Calculated properties

MACE-MPA-0 (machine-learned potential) gives ordered Na0.75Li0.25S (C222) a transverse speed of sound in a polycrystal of 2.339 km/s and an elastic Debye temperature of 262.7 K. LDA predicts that UHfN2 (P4/mmm) has a transverse speed of sound in a polycrystal of 3.046 km/s and an elastic Debye temperature of 437.1 K. PET-MAD-S 1.6 (machine-learned potential) gives ordered AgTlS1.5Te0.25Se0.25 (P1) a transverse speed of sound in a polycrystal of 1.391 km/s and an elastic Debye temperature of 155.9 K. PBEsol predicts that Cu3Ni2Pt (R-3m) has a transverse speed of sound in a polycrystal of 2.447 km/s and an elastic Debye temperature of 360.4 K.